DFT results

We ran DFT (LDA) on a free-standing 2D crystal of Al$_3$GaTe$_2$SeS (remark: doubtful: it includes the strain energy of another functional's geometry) and found that its mixing enthalpy ΔH$_{mix}$ with respect to Al$_4$Te$_2$SeS and Ga$_4$Te$_2$SeS in the same 2D structure is 13.24 meV per atom.